Computed values

Formula	Symmetry	Case	Method	Remark	Result	measured
MnIn	Pm-3m	-	PBEsol+DMFT	not the ground state	highest long-lived on-site d-electron moment in the paramagnetic (PM) phase 3.430 μ_B; max. d-shell μ_inst 3.578 μ_B	-
BaCaMgTe3	Cmcm	+3% biaxial strain in the (100) plane	DFT-r2SCAN	without LO-TO splitting	highest phonon wavenumber at q = 0 (without LO–TO splitting) 277 1/cm	-
trigonal elemental selenium	P3121, No. 152	(10-10) in-plane biaxial strain of -2.25%, no out-of-plane cell relaxation	vdW-DF2	without LO-TO splitting	highest phonon wavenumber at q = 0 (without LO–TO splitting) 196 1/cm	unstrained Se (trigonal, P3121): highest zone-centre phonon 237 cm⁻¹ (A1 mode, Raman scattering)
In6NP2As3	P3m1, No. 156	-	PBEsol+D3(BJ)	doubtful: it includes the strain energy of another functional's geometry	formation energy 0.00 eV/atom	-
HfRhNiCu	Pmmm	+0.8% biaxial strain in the (001) plane	DFT-r2SCAN	-	lowest zone-center optical phonon frequency (negative if imaginary) 132.0 1/cm	-
Ta4TiCN4	P3m1	-	PBEsol+DMFT	-	highest long-lived on-site d-electron moment in the paramagnetic (PM) phase 0.181 μ_B; max. d-shell μ_inst 1.427 μ_B; quasiparticle mass enhancement 1.150	-
Nb2In	I4/mmm, No. 139	-	DFT-PBEsol	-	DOS within ~0.2 eV of EF 0.889 states/eV per atom; avg. Fermi velocity vF 3.297 10⁵ m/s	-
FrLuTe2	P63/mmc, No. 194	-	PET-MAD-S 1.6+D3(BJ) (machine-learned potential)	-	lowest zone-center optical phonon frequency (negative if imaginary) 23.05 1/cm	-
BaSrCa2Cu	P4/mmm, No. 123	-	PET-OMat-S (machine-learned potential)	-	formation energy 0.00 eV/atom	-
TiAs2O6F2	P-3m1	-	DFT-PBEsol	-	computed bandgap energy 2.41 eV	-
SnSi4C3Ge2	Cm, No. 8	-	DFT-r2SCAN	-	lowest zone-center optical phonon frequency (negative if imaginary) 93.66 1/cm	-
V3Pb	Cmcm	on the lattice of Ti3Pb	DFT-PBEsol	without LO-TO splitting	highest phonon wavenumber at q = 0 (without LO–TO splitting) 267 1/cm	-